{"formula": "HgBr2", "sg": "No. 36", "xc": "HSE06", "calculated band gap [eV]": 3.31, "expt.": "band gap = 3.5 eV (end member of Hg(Br,I)2 series)"}
{"formula": "MoPO4", "sg": "No. 62", "xc": "r²SCAN+U", "spin polarisation of a current along its best direction [%]": 0.0, "largest altermagnetic splitting [eV]": 0.00, "mean altermagnetic splitting [eV]": 0.000, "lead of the best altermagnetic order over the best other [meV per magnetic atom]": -0.5}
{"formula": "K2PtC2", "sg": "No. 164", "xc": "r²SCAN+rVV10", "energy of formation [eV per atom]": -0.14}
{"formula": "CrBS3", "sg": "R-3", "xc": "PBE", "largest atomic moment [μB]": 2.41, "magnetisation [T]": 0.00, "lead of parallel spins over the best other order [meV per magnetic atom]": -219}
{"formula": "Li4Ni3O3F4", "sg": "No. 139", "xc": "r²SCAN+U", "energy of formation [eV per atom]": -2.31}
{"formula": "Mn2As2O7", "sg": "No. 5", "xc": "r²SCAN+U", "largest atomic moment [μB]": 4.25, "magnetisation [T]": 0.00, "lead of parallel spins over the best other order [meV per magnetic atom]": -5}
{"formula": "monoclinic ZrO2", "xc": "PBE", "shear modulus [GPa]": 85, "Young's modulus [GPa]": 223, "expt.": "shear modulus = 97 GPa (monoclinic, polycrystal, extrapolated to zero porosity), Young's modulus = 240 GPa (monoclinic, ceramic)"}
{"formula": "Y2CoTiO6", "sg": "No. 11", "xc": "r²SCAN+U", "volume [Å³ per atom]": 11.4}
{"formula": "Cu2GeTe3", "sg": "Cc", "xc": "r2SCAN", "net moment [μB per atom]": 0.00}
{"formula": "BiMnAsO6", "sg": "No. 149", "xc": "r²SCAN+U", "largest atomic moment [μB]": 2.59, "magnetisation [T]": 0.00, "lead of parallel spins over the best other order [meV per magnetic atom]": -5}
{"formula": "Ni4MnO5", "sg": "R-3m", "xc": "r²SCAN+U fit to orders", "magnon bandwidth by the fit to orders [meV]": 120, "mean-field Néel temperature by the fit to orders [K]": 433}
{"formula": "Pb2YbCl6", "sg": "No. 12", "xc": "r2SCAN", "net moment [μB per atom]": 0.00}